{"formula": "BiTe₂Br₄", "sg": "P1̄, #2", "case": "I_Te (site 2 of 2), 1 out of 8", "xc": "PBEsol+D3(BJ)", "total spin moment per cell [μB]": 1, "max. atomic spin moment ms [μB]": 0.356}
{"formula": "AcKSeTe", "sg": "R3m, #160", "case": "I_Se, 1 out of 7", "xc": "GGA-PBEsol", "remark": "doubtful", "total spin moment per cell [μB]": 0.163, "max. atomic spin moment ms [μB]": 0.008}
{"formula": "2H-AlCuO₂", "sg": "P6₃/mmc, #194", "case": "Mn_Cu, 1 out of 8", "xc": "GGA-PBEsol", "total spin moment per cell [μB]": 4, "max. atomic spin moment ms [μB]": 3.324}
{"formula": "SnSrO₃", "sg": "Imma, #74", "case": "Ir_Sr, 1 out of 8", "xc": "r2SCAN+rVV10", "total spin moment per cell [μB]": 3}